Computed values

Crystal; System; Functional; Remark; Total electron-impact ionization cross section at 8 eV [Å²]; Total electron-impact ionization cross section at 10 eV [Å²]; Total electron-impact ionization cross section at 12 eV [Å²]; Total electron-impact ionization cross section at 15 eV [Å²]; Total electron-impact ionization cross section at 20 eV [Å²]; Total electron-impact ionization cross section at 30 eV [Å²]
gaseous GeBr; name: bromogermylidyne radical; binary-encounter-Bethe (BEB) theory on G0W0 levels//ωB97X-D3(BJ); not checked against measurements; 0.129; 0.575; 1.33; 3.01; 5.22; 7.61
gaseous YCp3; name: tris(cyclopentadienyl)yttrium; binary-encounter-Bethe (BEB) theory on G0W0 levels//ωB97X-D3(BJ); not checked against measurements; 0.199; 1.97; 4.37; 9.34; 18.1; 30.6
gaseous CrCp(OH); name: (cyclopentadienyl)(hydroxo)chromium; binary-encounter-Bethe (BEB) theory on G0W0 levels//ωB97X-D3(BJ); not checked against measurements; 0.0537; 0.468; 1.44; 3.36; 7.04; 12.4
gaseous Bi(NMe2)2; name: bis(dimethylamido)bismuth; binary-encounter-Bethe (BEB) theory on G0W0 levels//ωB97X-D3(BJ); not checked against measurements; 0.345; 1.40; 2.75; 5.21; 10.3; 17.3